First-principles data

| crystal | symmetry | case | functional | remark | result | experiment |
|---|---|---|---|---|---|---|
| MnFe | Pnma, no. 62 | - | DFT (PBEsol) | - | B0 321 GPa | - |
| HgSiSF6 | P-1 | - | hybrid DFT (HSE06) | - | computed band-gap energy 1.92 eV | - |
| SrRu2SiBi2 | P4/nmm, no. 129 | - | DFT (r2SCAN) | - | theoretical density 9.12 g/cm³; E_hull (compound itself excluded from the hull) 156 meV/atom; cohesive energy Ec 4.35 eV/atom; Fermi-level density of states 0.63 per eV per atom | - |
| NaZr2TiSe6 | P-31m | - | DFT (r2SCAN) | - | B0 27 GPa | - |
| BaCr2S5 | Fd-3m | (110) surface | DFT (r2SCAN) | - | surface energy γ 0.32 J/m2 | - |
| Ac4Fe4NiGe7 | Cm | - | DFT (r2SCAN) | - | ΔEf -0.51 eV/atom | - |
| HgGaAsPo | P3m1, no. 156 | - | DFT (r2SCAN) | - | net magnetization 0.00 Bohr magnetons per atom | - |
| manganese dioxide | Pbcn, no. 60 | - | r²SCAN+U | - | ΔEf -1.82 eV/atom | MnO2 (phase not stated): formation enthalpy = -124.5 kcal/mol (298 K, crystalline) |
| Na2PtZrO5 | Pnma, no. 62 | - | DFT (r2SCAN) | - | computed band-gap energy 2.28 eV | - |
| TaGa2Ge2 | Pmma, no. 51 | - | a learned potential, harmonic, on a structure that the potential relaxed and DFT didn't | - | lowest zone-center optical phonon frequency (MLIP, imaginary shown as negative) 10 cm⁻¹; maximum phonon frequency at Γ from a machine-learned interatomic potential (no NAC) 331 cm⁻¹; minimum phonon frequency over cell-doubling q-points with a machine-learned interatomic potential (negative values denote imaginary frequencies) 4 cm⁻¹; frequency of the most unstable phonon mode with a machine-learned interatomic potential (negative, or 0 if all modes are stable) 0 cm⁻¹; highest phonon frequency from a machine-learned interatomic potential 331 cm⁻¹; ⟨ωph⟩ (ML potential) 167 cm⁻¹ | - |
| AuCr2SbO4 | P2_1/c, no. 14 | - | r²SCAN+U+rVV10 | - | maximum magnetic moment on an individual atom 2.39 μ_B; μ_0M_s 0.00 T; magnitude of the spin polarisation P at the Fermi energy 0.00 %; energy by which FM order is favored over the best competing order -56 meV per magnetic atom | - |
| K6PbMgSc4S12 | P-1 | - | hybrid DFT (HSE06) | - | mean atomic volume 23.4 Å³/atom | - |
| CuScSnS3 | Cmc2_1, no. 36 | - | r²SCAN+rVV10 | - | net magnetization 0.00 Bohr magnetons per atom | - |
| Ti5Cr2C7 | P-1 | double counting: fixed, bands: pbesol, kelvin: 600 | PBEsol+DMFT at 600 K with a fixed double counting, paramagnetic | - | charge gap of the paramagnetic DMFT solution 0.0 eV; effective mass enhancement from dynamical mean-field theory 1.54; Sommerfeld constant per formula unit calculated within DMFT 24.7 mJ/(mol K²); maximum single-axis long-lived local moment of the paramagnetic phase from DMFT 0.69 μ_B; largest instantaneous local magnetic moment along one axis from DMFT 2.04 μ_B | - |
| Li6MgI8 | Fm-3m, no. 225 | - | DFT (r2SCAN) | - | theoretical density 4.12 g/cm³; E_hull (compound itself excluded from the hull) 18 meV/atom; cohesive energy Ec 2.76 eV/atom | - |
| Y2MnCo2Si5 | C2/c, no. 15 | - | DFT (r2SCAN) | - | B0 138 GPa | - |
| GaP3N6 | P-1, no. 2 | - | r²SCAN+rVV10 | - | ΔEf -0.57 eV/atom | - |
| Li2SnTe3 | Cmc2_1, no. 36 | - | r²SCAN+rVV10 | - | mean atomic volume 32.4 Å³/atom | - |
| CuZr2O5 | P2_12_12_1, no. 19 | - | DFT (r2SCAN) | - | ΔEf -2.87 eV/atom | - |
| Pb3Yb2SnTe6 | P3m1, no. 156 | - | r²SCAN+rVV10 | - | theoretical density 7.80 g/cm³; cohesive energy Ec 3.57 eV/atom | - |
| AuSnO3 | Cmmm | - | DFT (r2SCAN) | - | B0 166 GPa | - |
| Fe2Ru2CuGa7 | C2 | (11-1) surface | DFT (r2SCAN) | - | surface energy γ 1.31 J/m2 | - |
| Zr3Pd4As4 | Pm, no. 6 | - | DFT (r2SCAN) | - | theoretical density 8.27 g/cm³; E_hull (compound itself excluded from the hull) -12 meV/atom; cohesive energy Ec 5.02 eV/atom; Fermi-level density of states 0.11 per eV per atom | - |
| Lu2MgTaO5N | P21 | - | r²SCANh | - | net magnetization 0.00 Bohr magnetons per atom | - |
| SnTeS4 | P2/m, no. 10 | - | r²SCAN+rVV10 | - | theoretical density 4.33 g/cm³; E_hull (compound itself excluded from the hull) 57 meV/atom; cohesive energy Ec 3.25 eV/atom | - |
| VPtSi | Pnma, no. 62 | - | DFT-LDA | - | ΔEf -0.67 eV/atom | - |
| Cu2Zr2O5 | P-1, no. 2 | - | DFT (r2SCAN) | - | mean atomic volume 11.6 Å³/atom | - |
| PbAlF7 | Imma | - | DFT (r2SCAN) | the crystal is unstable | decomposition energy per F2 released 1.34 eV per molecule | - |
| La4Mo6O19 | I23, no. 197 | - | DFT (r2SCAN) | the magnetic order is undecided | net magnetization 0.00 Bohr magnetons per atom | - |
| BiInWSe5 | P1 | - | r²SCAN+rVV10 | - | net magnetization 0.00 Bohr magnetons per atom | - |
| NiFe2Cl6 | C2/m | - | r²SCAN+U+rVV10 | - | net magnetization 0.00 Bohr magnetons per atom | - |
| BiNbSe4 | P-1, no. 2 | - | r²SCAN+rVV10 | - | mean atomic volume 26.9 Å³/atom | - |